Simulation summary

Ni₂CoIrSi₄ (Pm, #6) | DFT (PBEsol) | minimum first-shell coordination distance d_min of Si: 2.258 angstrom | longest Si bond length in the first coordination shell: 2.681 angstrom
ordered Zr₀.₅Ti₀.₅Si (P2₁/m, #11) | DFT (PBE) | minimum first-shell coordination distance d_min of Si: 2.428 angstrom | longest Si bond length in the first coordination shell: 2.862 angstrom
NiCo₃SiGe (Pm, #6) | DFT (PBE) | minimum first-shell coordination distance d_min of Si: 2.309 angstrom | longest Si bond length in the first coordination shell: 2.696 angstrom
Ni₄YLuSi₄ (C2/m, #12) | DFT (PBEsol) | minimum first-shell coordination distance d_min of Si: 2.257 angstrom | longest Si bond length in the first coordination shell: 2.378 angstrom
ordered Ge₀.₂₅Si₀.₇₅ (Cm, #8) | DFT (PBEsol) | minimum first-shell coordination distance d_min of Si: 2.347 angstrom | longest Si bond length in the first coordination shell: 2.415 angstrom
Ni₂PtZrSi₄ (Pm, #6) | r2SCAN meta-GGA | minimum first-shell coordination distance d_min of Si: 2.250 angstrom | longest Si bond length in the first coordination shell: 2.865 angstrom
CSi2 (C2/m) | DFT (PBE) | minimum first-shell coordination distance d_min of Si: 1.935 angstrom | longest Si bond length in the first coordination shell: 1.955 angstrom
SnSiO4 (P21) | DFT (PBE) | minimum first-shell coordination distance d_min of Si: 1.632 angstrom | longest Si bond length in the first coordination shell: 1.638 angstrom
SnSi7 (Pm) | DFT (PBE) | minimum first-shell coordination distance d_min of Si: 2.325 angstrom | longest Si bond length in the first coordination shell: 2.593 angstrom
PdPt₃GeSi₃ (Pm, #6) | DFT (PBE) | minimum first-shell coordination distance d_min of Si: 2.426 angstrom | longest Si bond length in the first coordination shell: 2.944 angstrom
SiGe (Cm) | DFT (PBEsol) | minimum first-shell coordination distance d_min of Si: 2.368 angstrom | longest Si bond length in the first coordination shell: 2.421 angstrom
SnSi₅Ge₆ (C2, #5) | DFT (PBEsol) | minimum first-shell coordination distance d_min of Si: 2.393 angstrom | longest Si bond length in the first coordination shell: 2.436 angstrom
PtIrSi₂ (P2₁/m, #11) | DFT (PBE) | minimum first-shell coordination distance d_min of Si: 2.409 angstrom | longest Si bond length in the first coordination shell: 2.734 angstrom
ordered Sn₀.₅Ge₀.₂₅Si₀.₂₅O₂ (C2, #5) | DFT (PBEsol) | minimum first-shell coordination distance d_min of Si: 1.638 angstrom | longest Si bond length in the first coordination shell: 1.639 angstrom
ordered Ge₀.₇₅Si₀.₂₅O₂ (P2/m, #10) | r2SCAN meta-GGA | minimum first-shell coordination distance d_min of Si: 1.790 angstrom | longest Si bond length in the first coordination shell: 1.815 angstrom
ordered Ge₀.₇₅Si₀.₂₅ (Cm, #8) | DFT (PBE) | minimum first-shell coordination distance d_min of Si: 2.383 angstrom | longest Si bond length in the first coordination shell: 2.442 angstrom